Computed values

Zr substituting for Al at the Σ5 (310)[001] symmetric tilt grain boundary in CsCl-type NiAl, one solute atom per 0.78 nm² | r2SCAN meta-GGA (remark: not checked against measurements) | energy of the solute at its most stable segregation site minus that on a substitutional site in bulk NiAl -0.99 eV